Simulation summary

r2SCAN+rVV10 predicts that a surface Cu atom (bonded to 9 Cu, and to Cl of the adsorbate; level with the adsorbate-free surface's top heavy atom; one of 9 alike) beside the adsorbed product of the step MoCl3* → MoCl2* + Cl* (earlier: MoCl5 dissociates at its bond to Cl, then the fragment gives Cl to the face) on pristine Cu(111) (areal coverage of 1.14 per square nanometer) (remark: the product may have lower forms) has a minimum Cu–Cu bond length of 2.48 Å, a maximum Cu–Cu bond length of 2.58 Å and a Cu–Cl bond length to the adsorbate of 2.35 Å.